1. C16H24Mn3N22O10 in P-1: r²SCAN+rVV10 average Bader volume of Mn 9.9 Å3, average Bader volume of C 8.8 Å3, average Bader volume of O 16.7 Å3, average Bader volume of N 13.5 Å3, average Bader volume of H 3.5 Å3
2. RbAuCl4 in C2/c: r²SCAN+rVV10 average Bader volume of Rb 27.2 Å3, average Bader volume of Au 21.5 Å3, average Bader volume of Cl 30.0 Å3
3. tetragonal K3MnCl7 in P4/mbm: r²SCAN+U+rVV10 average Bader volume of K 22.1 Å3, average Bader volume of Mn 8.2 Å3, average Bader volume of Cl 31.0 Å3
4. triclinic C12H16N2NiO8 in P-1: r²SCAN+rVV10 average Bader volume of N 12.0 Å3, average Bader volume of H 3.6 Å3, average Bader volume of Ni 8.9 Å3, average Bader volume of C 8.9 Å3, average Bader volume of O 16.3 Å3